Calculated properties

Q: What does HSE06 hybrid DFT give for a $\mathrm{Si_{In}}$ center in CsCl-type PdIn (1 in 16)?
A: The density of states within about 0.4 eV of the Fermi level is 0.281 states/eV per atom.

Task: estimate the r2SCAN+rVV10 result for a neutral Cu-on-Mo antisite (next to 9 Al and 3 Cu) in Mo2CuAl9 (P312) (36-atom cell).
Answer: density of states within about 0.4 eV of the Fermi level 0.318 states/eV per atom

Task: estimate the DFT (PBEsol) result for a $\mathrm{v_{Ni}}^{0}$ center (12-fold site) in hexagonal HfNi$_6$Si$_4$ (P$\bar{6}$m2, hexagonal) (33-atom cell) (remark: doubtful: the average over energy may be far from the value at the Fermi level itself, and can even change the other way).
Answer: density of states within about 0.4 eV of the Fermi level 0.474 states/eV per atom

Q: What does r2SCAN meta-GGA give for a $\mathrm{Au_{Ag}}$ center (site 2 of 3) in tetragonal Ag$_5$Cu$_3$ (P4/mmm, tetragonal) (1 in 20)?
A: The density of states within about 0.4 eV of the Fermi level is 0.281 states/eV per atom.